| crystal | space group | system | method | result |
|---|---|---|---|---|
| cubic perovskite Cl3CsYb | Pm-3m | - | SG4 | lowest ω_opt(Γ) (< 0 if imaginary) 43.56 cm^-1; mean clamped-ion dielectric constant 2.867; isotropically averaged refractive index n(λ → ∞) 1.693; Δn (ne − no) 0.000 |
| α-titanium | - | under uniaxial strain of -1% in the [11-20] direction | MEAM (force field) | lowest ω_opt(Γ) (< 0 if imaginary) 168.8 cm^-1 |